Computed values

hexagonal Sr₃PtAl₃Ge₂ [P6̄2m] by r2SCAN => ħω_p 2.88 eV, rms band velocity at the Fermi level 4.43 ×10⁵ m/s, figure of merit ρ0λ 29.3 ×10⁻¹⁶ Ω m², min. plasma freq. 2.17 eV, highest plasma frequency ωp in any direction 3.17 eV, ρ0λ along the best axis 24.1 ×10⁻¹⁶ Ω m²
La6C3F2 [C2/m] by r2SCAN => electron occupation of the 5d subshell per lanthanum atom 1.9, centre of gravity of the occupied La 5d states with respect to the Fermi energy -2.05 eV, electron occupation of the 4f subshell per lanthanum atom 0.2, centre of gravity of the occupied La 4f states with respect to the Fermi energy -2.02 eV, electron occupation of the 2p subshell per carbon atom 3.0, centre of gravity of the occupied C 2p states with respect to the Fermi energy -1.70 eV
cubic Cd₈Te₇Se [F4̄3m] by r2SCAN+rVV10 => Vzz(Se) 0.00 ×10²¹ V/m²
rhombohedral RbCeTe₂ [R3̄m] by r2SCAN+rVV10 shifted to the HSE06 gap => n(E ⊥ c) at 589 nm 2.45, n (E ∥ c, λ = 589 nm) 2.28
tetragonal BaAu₂Al₂ [I4/mmm] by r2SCAN => ρλ along the worst axis 18.5 ×10⁻¹⁶ Ω m²
cubic NaIr₄P₁₂ [Im3̄] by r2SCAN => reflectance (λ = 450 nm) 41 %, reflectance (λ = 550 nm) 36 %, reflectance (λ = 633 nm) 33 %, reflectance (λ = 650 nm) 33 %
tetragonal LaRhH₂ [P4/mmm] by r2SCAN => interband contribution to ε2 at 3 eV 9.3, interband contribution to ε2 at 5 eV 6.4
cubic FeCoRhGa [F4̄3m] by r2SCAN => electron occupation of the 4s subshell per gallium atom 1.2, centre of gravity of the occupied Ga 4s states with respect to the Fermi energy -7.79 eV, electron occupation of the 4p subshell per gallium atom 2.6, centre of gravity of the occupied Ga 4p states with respect to the Fermi energy -4.11 eV
Co2Mn3O8 [Pmn21] by r2SCAN+U => width of the fully spin-polarized energy window below the VBM 0.13 eV, energy of the other spin channel's band edge above the conduction band minimum 0.60 eV
orthorhombic Pb₂NpO₅ [Immm] by r2SCAN => effective mass of electrons 4.00 m₀
Ag2Cu2NpS4 [C2/m] by r2SCAN => spacing between the uppermost valence band and the next one of like spin 0.26 eV
L10 PdCd by r2SCAN => mean Bader effective charge QB of Pd -0.40 e, mean Bader effective charge QB of Cd 0.40 e
tetragonal Sc₆C₂Sb₃ [I4/mmm] by r2SCAN => modulus of rigidity 50.4 GPa, Young modulus 126 GPa, Poisson coefficient 0.25, ρ 4.75 g/cm3, K 82.7 GPa, elastic anisotropy (universal index) 0.33
monoclinic Rb₃SrPu₂O₉ [Cm] by r2SCAN+U => shortest Pu–O bond length 1.92 angstrom, shortest Sr–O bond length 2.42 angstrom, shortest Rb–O bond length 3.00 angstrom
triclinic Mg₇(HAsO₄)₄(AsO₄)₂ [P1̄] by r2SCAN => elastic stiffness constant C24 -0.1 GPa, elastic stiffness constant C25 1.0 GPa, elastic stiffness constant C26 2.5 GPa, elastic stiffness constant C34 -2.0 GPa, elastic stiffness constant C35 -8.8 GPa, elastic stiffness constant C36 -0.7 GPa
orthorhombic Li₇Ge₂ [Cmmm] by r2SCAN => ΔEf -0.34 eV atom⁻¹
monoclinic CsTlTiSe₃ [C2/m] by r2SCAN+rVV10 => convex hull distance ΔE_hull 25 meV/atom, cohesive energy per atom 3.87 eV atom⁻¹, ρ 5.05 g/cm3, formation energy with SOC -1.156 eV atom⁻¹
orthorhombic Ce₂Zn₅Pb [Cmcm] by r2SCAN => ΔEf -0.42 eV atom⁻¹
rhombohedral LaScAs₂ [R3̄m] by r2SCAN => shortest Sc–As bond length 2.82 angstrom, shortest La–As bond length 3.04 angstrom
monoclinic TlScF₄ [C2/c] by r2SCAN => hole mass 4° off the c-axis 1.1 m₀, hole effective mass along [010] 3.2 m₀, effective hole mass along a direction tilted 4° from the normal to the b–c plane 7.8 m₀
monoclinic C₁₅H₂₂N₂ [P2₁] by r2SCAN+rVV10 shifted to the HSE06 gap => n (E ∥ c, λ = 589 nm) 1.69, refractive index n at 589 nm for polarisation normal to (100) 1.73, refractive index n along [010] at λ = 589 nm 1.73
orthorhombic InSiP₃ [Pnma] by r2SCAN shifted to the HSE06 gap => theoretical blueshift of the absorption onset from the bandgap 1.02 eV, direct absorption edge (α = 10 μm⁻¹) 2.11 eV, direct optical absorption coefficient α at λ = 589 nm 9.9 per μm, photovoltaic efficiency limit of a 0.5 μm film from direct optical transitions 7.4 %
cubic NaNpF₆ [Fm3̄m] by r2SCAN+U => shortest Np–F bond length 2.07 angstrom, shortest Na–F bond length 2.28 angstrom
monoclinic Cu₄CoBr₆F [Cm] by r2SCAN+U => magnetic moment at the Co site 2.62 μB